Compound & Case & Method & Remark & Lower limit of log10 of the uptake rate on Si$_{3}$N$_{4}$ over that on SiO$_{2}$ at 150 °C & Upper limit of lg(R_Si$_{3}$N$_{4}$/R_SiO$_{2}$) at T = 150 °C \\
\hline
amorphous Si$_{3}$N$_{4}$ surface with 4.3 NH$_{2}$ and 4.3 NH groups per nm², as against an amorphous SiO$_{2}$ surface with 4.1 OH groups per nm² & initial uptake of Hf(NO3)4 with no inhibitor, p$_{precursor}$ = 10 Pa & transition-state theory on optB88-vdW//r2SCAN+rVV10 (no better than guessing on published processes) & r2SCAN+rVV10 missed its lab check on sticking probabilities; first steps on ideal surfaces, not a film's selectivity; one patch of a glass that a learned potential made; the limits are for a further step that takes 1 s or no time; the slab has a lower form; this approach missed its lab check on selectivity; uptake on Si3N4 may be too high & 0.0 & 1.5 \\